Task: estimate the ωB97X-D3(BJ) result for the gas-phase oxidative-addition pathway from CoCl<sub>2</sub> + H<sub>2</sub> to CoH<sub>2</sub>Cl<sub>2</sub>.
Answer: first reactant's Hirshfeld charge on cobalt 0.44 e, r_H–H (reacting bond, reactant 2) 0.76 Å and H-H Mayer bond order (reacting bond, second reactant) 1.00

Q: What does ωB97X-D3(BJ) give for the gas-phase reaction CoCp(CO) + SiH(OSiH3)3 → CoH(Si(OSiH3)3)Cp(CO) (second reactant: a molecular model of a hydride; surface modeled: silica)?
A: The first reactant's Hirshfeld charge on cobalt is 0.15 e, the length of the reacting H–Si bond in the second reactant is 1.47 Å and the H-Si Mayer BO (reacting bond, reactant 2) is 0.97.

Task: estimate the ωB97X-D3(BJ) result for the gas-phase reaction CoCp(CO) + Si(OH)(OSiH3)3 → CoH(OSi(OSiH3)3)Cp(CO) (second reactant: a molecular model of a lone silanol; surface modeled: silica).
Answer: first reactant's Hirshfeld charge on cobalt 0.15 e, length of the reacting H–O bond in the second reactant 0.96 Å and H-O Mayer BO (reacting bond, reactant 2) 0.93

Task: estimate the ωB97X-D3(BJ) result for the gas-phase reaction CoCp(CO) + cyclo[NHSiH2NHSiH2] → CoH(cyclo[NSiH2NHSiH2])Cp(CO) (second reactant: a molecular model of a silazane ring of two Si; surface modeled: silicon nitride).
Answer: first reactant's Hirshfeld charge on cobalt 0.15 e

Q: What does ωB97X-D3(BJ) give for the gas-phase oxidative-addition pathway from CoCl<sub>2</sub> + SiH<sub>4</sub> to CoH(SiH<sub>3</sub>)Cl<sub>2</sub>?
A: The first reactant's Hirshfeld charge on cobalt is 0.44 e, the length of the reacting Si–H bond in the second reactant is 1.48 Å, the Si-H Mayer BO (reacting bond, reactant 2) is 0.96 and the Hirshfeld charge at the Si center of the second reactant is 0.29 e.

Q: What does ωB97X-D3(BJ) give for the gas-phase oxidative addition Co(CO)2(NO) + CH3CH2I → Co(C2H5)I(CO)2(NO) (remark: spin-contaminated)?
A: The first reactant's Hirshfeld charge on cobalt is 0.10 e.

Q: What does ωB97X-D3(BJ) give for the gas-phase oxidative addition CoCp(CO) + SiH2Cl2 → Co(SiH2Cl)CpCl(CO)?
A: The first reactant's Hirshfeld charge on cobalt is 0.15 e, the length of the reacting Si–Cl bond in the second reactant is 2.04 Å, the Si-Cl Mayer BO (reacting bond, reactant 2) is 1.18 and the Hirshfeld charge at the Si center of the second reactant is 0.35 e.

Task: estimate the ωB97X-D3(BJ) result for the gas-phase oxidative addition CoCp(CO) + SiH2Cl2 → CoH(SiHCl2)Cp(CO).
Answer: first reactant's Hirshfeld charge on cobalt 0.15 e, length of the reacting Si–H bond in the second reactant 1.47 Å, Si-H Mayer BO (reacting bond, reactant 2) 0.94 and Hirshfeld charge at the Si center of the second reactant 0.35 e